Calculated properties

## cubic zinc-blende GaN with 2.08% of the cations substituted by Li and 4.17% by Ti, cell and ions relaxed to zero stress, single Ga₄₅Ti₂LiN₄₈ SQS cell
r²SCAN+rVV10 results
volume per cation site: 22.71 Å³

## c-silicon, Au–Bi complex (Au_Si–Bi_Si), charge -1, spin 1/2, about C1 symmetry, nucleus: Si with 3 Si at 2.32 to 2.36 Å and 1 Au at 2.38 Å, with the most spin
PBEsol on HSE06 geometries results
net spin on the atom (in its Voronoi cell): 0.149 electrons

## Si₃N₄ on polar-face Al₀.₂₅Ga₀.₇₅N, N dangling bond (backed by two Ga and one Al) (charge -1; 0.7 Å into the Al0.25Ga0.75N from the interface at the N face (000-1) of Al0.25Ga0.75N; nearest its centre are N at 0.0 Å, Si at 1.9 Å and Al at 1.9 Å) in a stack
PBEsol on HSE06 geometries results
remark: atoms' shifts narrowly missed their lab check; one small model of the interface; the defect has rebonded away from its first site
initial-state N 1s binding-energy shift caused by the defect (one atom 3.1 Å from the defect's centre): -0.15 eV
initial-state N 1s binding-energy shift caused by the defect (one atom 3.2 Å from the defect's centre, the 3rd highest in value of 3 sorts there): -0.54 eV
initial-state N 1s binding-energy shift caused by the defect (mean over 2 atoms 3.2 Å from the defect's centre, the 2nd highest in value of 3 sorts there): -0.37 eV
initial-state N 1s binding-energy shift caused by the defect (mean over 2 atoms 3.2 Å from the defect's centre, the highest in value of 3 sorts there): -0.21 eV
initial-state Ga 2p binding-energy shift caused by the defect (one atom 3.3 Å from the defect's centre): -0.25 eV

## dangling bond on an In atom bonded to two P and one O, close to the interface of In-terminated InP(001) with Al₂O₃, 0.4 Å into the InP from interface 2, the lower cation-terminated (001) face of InP against Al2O3, total charge 0, reaction: In-H → H in one of that atom's back bonds
DFT-HSE06 results
remark: one path at one site in one model; the bonds that change differ from those named; the products have a lower arrangement; not checked against measurements
reverse barrier: 0.88 eV
reaction energy (final less initial state): 0.33 eV

## 2H-aluminum nitride, Re-for-Al substitution, charge -1, spin 5/2, about C3v symmetry, nucleus: Re with 4 N at 2.09 to 2.15 Å, part of the defect and with the most spin
r²SCAN on HSE06 geometries results
net spin on the atom (in its Voronoi cell): 3.359 electrons

## wurtzite gallium nitride, Be–vacancy complex (Be_Ga–V_N), lowest-energy configuration for each charge state
DFT-HSE06 results
remark: its two charges lie on unlike sites or axes; not checked against measurements
transition level above valence band (+2/0): 1.02 eV
pressure coefficient of the transition level's height above the valence band (+2/0): -36 meV/GPa
pressure coefficient of the transition level's depth below the conduction band (+2/0): 74 meV/GPa

## monoclinic hafnium oxide, Y–H complex (Y_Hf–Hᵢ), lowest-energy configuration for each charge state
HSEsol results
remark: the pair may not be bound; not checked against measurements
relaxation volume (charge -2, Fermi level at the valence band top): 13.2 Å³
relaxation volume (charge -2, Fermi level at the conduction band bottom): 9.6 Å³
slope of the formation energy with tensile biaxial strain in the (001) plane (charge -2, Fermi level at the valence band top): -180 meV/%
slope of the formation energy with tensile strain under uniaxial stress along [100] (charge -2, Fermi level at the valence band top): -157 meV/%

## 4H-silicon carbide, B–B complex (B_Si–B_Si), 4H polytype, charge 0, C1 symmetry, local vibrational mode: the highest of 4, mainly a stretch of C-B
DFT-r2SCAN results
remark: may lie within the host's longitudinal optical band
harmonic wavenumber: 970 cm-1
harmonic wavenumber (¹⁰B in place of ¹¹B at both of the defect's B): 991 cm-1

## amorphous Ga-Zn mixed oxide with a molar Ga-to-Zn ratio of 5:1, mean spectrum of 8 random O atoms, quenched structure 2, no defects, broadening of 1 eV, energy axis shifted so the ZnO peak matches experiment
r²SCAN with half a core hole results
remark: such values missed their lab check; a learned potential made the glass
onset of the O K-edge absorption (where the cross-section reaches 0.25 Mb): 532.80 eV
centroid of the O K-edge absorption (over 528 to 548 eV): 539.32 eV
peak energy of the O K-edge absorption (the only peak): 537.6 eV

## clean (100) surface of MgO, N atom (bonded to C and W) of intact adsorbed W(NtBu)2(NMe2)2, surface concentration Γ = 0.57 nm⁻²
HSE06 ΔSCF on r²SCAN+rVV10 geometries results
remark: its lab check passed, but had no case like this; less sure, as electrons probably drifted into a level that the hole pulls down
core-level N 1s binding energy (from the vacuum level of the adsorbate-free surface, calibrated to one measured line): 401.66 eV

## monoclinic HfO2(001) between TaN(001) electrodes, Hf atom (bonded to 5 O at 1.99 to 2.25 Å and 1 Cl at 2.52 Å; bonded to the added Cl; 3.5 Å into the monoclinic HfO2(001) from the electrode's outer plane) at Cl on O's site (2.2 Å into the monoclinic HfO2(001) from the electrode's outer plane) in a stack
DFT-r2SCAN results
remark: one small model of the interface; the stack has a lower, rebuilt form
Bader charge of Hf (ground state): 2.62 e
gain of electrons on the atom with a core hole (in the bands within about 1 eV of the Fermi level): 0.73

## InP (F-43m), recoiling In atom, bonded to 4 P, 144-atom cell at 0 K, kicked along [0.27 -0.77 1], 48° from pointing at a bonded neighbour, on a line that passes 1.0 Å from the In atom 4.0 Å ahead, one trajectory after a recoil of 15.7 eV
r²SCAN molecular dynamics results
potential energy over the perfect crystal's (at 7.4 fs): 0.52 eV
potential energy over the perfect crystal's (at 11.87 fs): 1.17 eV
potential energy over the perfect crystal's (at 16.47 fs): 1.86 eV
potential energy over the perfect crystal's (at 23.66 fs): 2.59 eV
potential energy over the perfect crystal's (at 33.8 fs): 3.58 eV
potential energy over the perfect crystal's (at 50.74 fs): 6.69 eV

## zirconium disilicide (Cmcm, no. 63), vacancy-assisted Fe migration, on Zr's site, paired with a Zr vacancy, axes c < a < b
RPBE on r²SCAN geometries results
remark: the same calculation in r2SCAN missed its lab check; may not be converged with the cell's size
activation energy of diffusion at a fixed vacancy concentration: 2.74 eV

## hydroxylated α-cristobalite SiO₂(101) (single silanols, 4.9 OH/nm²), band of the symmetric Ga-C stretch of CH3 bonded to Ga (one mode per cell) at the reacting site after the step Hf-O-H* + GaMe3 → Hf-O-GaMe2* + CH4 (earlier: HfCl4 binds at O-H and loses Cl as HCl, then H2O replaces the grafted group's Cl with OH, releasing HCl (three times)), 1.6 nm² surface cell
r²SCAN+rVV10 results
remark: such values missed their lab check in r2SCAN+rVV10; the product may have lower forms
harmonic wavenumber: 542 cm-1
harmonic wavenumber with D in place of H: 493 cm-1

## Nb diffusion along the symmetric tilt grain boundary of hcp Ru with boundary plane (10-12) and tilt axis [1-210]
DFT-PBEsol results
remark: the same calculation in r2SCAN missed its lab check
activation energy including any defect formation (along [1-210]): 4.14 eV
activation energy including any defect formation (along [10-1-1]): 4.73 eV
activation energy in the easiest direction minus the bulk's: -1.20 eV
activation energy in the easiest direction minus the bulk's, plus the segregation energy: -1.82 eV

## near-interface O vacancy in HfO₂/Ge(001), 0.4 Å into the amorphous HfO2 from interface 1, the upper (001) face of Ge against HfO2, at a site bonded to 2 Ge + 1 Hf
TASK results
remark: one site in one model; one charge is only metastable; includes a wider rearrangement of the stack; the same calculation in HSE06 missed its lab check
transition level above valence band of Ge (0/-1): 1.05 eV

## bare W(110), Si atom (bonded to 2 Cl, and to 4 W of the surface) of intact adsorbed SiH2Cl2, coverage 0.88 per nm²
r²SCAN ΔSCF on r²SCAN+rVV10 geometries results
remark: not checked against measurements; at best metastable, as a reacted form is lower
core-level Si 2p3/2 binding-energy shift (relative to Si bonded to 2 H and 2 Cl in gaseous SiH2Cl2, after adding the adsorbate-free surface's work function): -2.84 eV
initial-state part of the Si 2p3/2 shift (relative to Si bonded to 2 H and 2 Cl in gaseous SiH2Cl2, after adding the adsorbate-free surface's work function): 0.46 eV
final-state (screening) part of the Si 2p3/2 shift (relative to Si bonded to 2 H and 2 Cl in gaseous SiH2Cl2, after adding the adsorbate-free surface's work function): -3.30 eV

## bare β-Ga2O3(010), surface Ga atom (bonded to 3 O, and to O of the adsorbate; level with the adsorbate-free surface's top heavy atom; one of 2 alike) beside reacted H2O2 (split into O2 (on Ga) and 2 × H (on O)), coverage 0.73 per nm²
r²SCAN on r²SCAN+rVV10 geometries results
remark: the surface is metastable, as it has a lower form; other products may be lower
Bader charge of Ga (ground state): 1.88 e
Bader charge of Ga (with the core hole, counting its charge): 2.24 e

## CF₂ on the fully Ge–H terminated Ge(111) surface, coverage 0.80 per nm², reacted: CHF2 (with H from the surface, on Ge)
RPBE-D3//r²SCAN+rVV10 results
remark: not checked against measurements; other products may be lower
reactive adsorption energy from the gas (negative if exothermic): -2.43 eV

## gaseous SiF3OCH(CH3)2
ωB97X-D3(BJ) results
dipole moment: 3.08 D

## nickel monosilicide (Pnma, no. 62), random substitution of nickel by vanadium, defect site fraction 12.0/100 overall, 24% on Ni sites, spin-polarized with FM initial guess
DFT-PBEsol results
remark: a cell changed shape, which a film might not allow
density: 5.76 g/cm³
volume change from the perfect crystal with as many sites (uncertain by 0.5 points or more): 3.5 %

## zincite (zinc oxide), Li–vacancy complex (Li_Zn–V_Zn), q = -1, S = 1, approximate C1 symmetry
r²SCAN on HSE06 geometries results
net spin on all the Li atoms: 0.00 electrons
net spin on all the O atoms: 1.88 electrons
net spin on all the Zn atoms: 0.12 electrons

## interstitial O in amorphous In-Ga oxide (In:Ga = 1:1), at a site where it rests at charge 0 as a peroxide ion, with O bonded to Ga at 1.91 Å, In at 2.38 Å, and O bonded to In at 2.12 Å, In at 2.13 Å
DFT-r2SCAN results
remark: a learned potential made the glass; not checked against measurements, and a related check on crystals missed; the RPA puts such levels lower in energy; one site in one model
transition level below conduction band (0/-2): 0.60 eV

## zinc blende gallium arsenide (F-43m, no. 216), vacancy-mediated Te diffusion on the As sublattice, path: the lowest for long-range travel, charge -2
DFT-PBEsol results
migration barrier: 2.48 eV

## single Na adatom on free-standing pristine monolayer 1H-WSe₂ under 4% biaxial tensile strain
RPBE on r²SCAN+rVV10 geometries results
remark: the same calculation in r2SCAN+rVV10 missed its lab check
binding energy (at its deepest site, against the free atom, positive if bound): 0.74 eV
energy relative to the free atom (at the transition state for passing through): 3.46 eV

## amorphous In-Ga mixed oxide with a molar In-to-Ga ratio of 2:1, Ga atom (bonded to 5 O; to 4 O without the defect; 3.54 Å from the defect) at an O vacancy with one H 2.6 Å away (charge -1; as H on metal; the missing O was bonded to 3 In and 1 Ga; the metals nearest to the vacant site are In at 1.7 Å, Ga at 2.2 Å, In at 2.2 Å, Ga at 2.5 Å and Ga at 3.5 Å)
DFT-r2SCAN results
remark: not checked against measurements; a learned potential made the glass; metals trap two of the electrons, and in HSE06 such forms are almost never as stable as charge +1; without the cell's charged background, about 0.2 eV higher per unit of positive charge; with the core hole its sign may differ
initial-state Ga 1s binding-energy shift (relative to its element's mean in the defect-free film): 0.34 eV
initial-state Ga 1s binding-energy shift (relative to the same atom without the defect): 0.08 eV

## molybdenum phosphide (P-6m2, no. 187), Be-for-P substitution
DFT-r2SCAN results
Bader charge of Be: 1.16 e
magnetic moment of Be: 0 μB
relaxation volume: -3.3 Å³
shortest Be-Mo distance: 2.46 Å
shortest Be-P distance: 3.15 Å

## Al3Hf (I4/mmm), free-standing 0.45 nm thick (101) film, D022 structure, 5 atomic layers, both faces Al-terminated and cut 0.90 Å above the next Al layer, 300 K, current along [1-1-1]
DFT-r2SCAN results
remark: not checked against measurements
ballistic conductance per width (Fermi level shifted by -0.2 eV): 2.53 G₀/nm
ballistic conductance per width (Fermi level shifted by -0.1 eV): 2.90 G₀/nm
ballistic conductance per width (Fermi level shifted by +0.1 eV): 5.02 G₀/nm
ballistic conductance per width (Fermi level shifted by +0.2 eV): 5.25 G₀/nm

## palladium impurity at the asymmetric Σ9 CSL boundary on (111)/(-1-15), tilted about [1-10], in fcc Cu, solute swapped for a Cu atom 3.4 Å from the plane of the boundary, one per 1.00 nm² of boundary area
DFT-r2SCAN results
remark: this method missed its lab check
segregation energy from a substitutional site in bulk Cu (negative if bound): -0.10 eV

## cobalt (Fm-3m, no. 225), non-close-packed step running along [11-2] on the (111) surface, obtained from the unreconstructed stepped (243) surface with single-layer steps and 7.3 Å terraces
LDA on rescaled PBEsol geometries results
remark: such dipoles came out smaller than the few measured ones
step dipole moment per period (positive if it lowers the work function): 0.406 D

## gas-phase dissociation SiPhCl2 → SiPhCl + Cl
CCSD(T)//ωB97X-D3(BJ) results
remark: not checked against measurements
bond dissociation energy at 0 K: 3.18 eV

## RuAl(110)-supported Nb_2 cluster (bare support), lowest total energy among the structures sampled, no cluster-surface reaction
DFT-PBEsol results
remark: the same calculation in r2SCAN+rVV10 missed its lab check
binding energy per atom against isolated adatoms (positive if bound): -0.24 eV
energy to detach one atom as an isolated adatom: -0.48 eV
energy per atom relative to the bulk metal: 0.70 eV